First-principles data

TaNbSi3C5 [P3m1] by DFT (PBEsol) => average volume per atom 11.8 A^3/atom
calcium yttrium nitride Ca2YN2 [C2/m] by hybrid DFT (HSE06) => average volume per atom 20.0 A^3/atom